Computed values

With r2SCAN+rVV10, we obtain for a Hf-on-Pb substitution (Hf_Pb) in tetragonal perovskite lead titanium oxide (1 in every 8 substituted) a substitution energy of -2.47 eV.